Pb2TeS in P4/mmm, (110) face, 12.6 Å thick film by DFT (LDA) → E_vac − E_CBM 4.14 eV
PbCl2-type thorium disulphide, (001) face, 4.3 Å thick film by HSE03 → E_vac − E_CBM 3.43 eV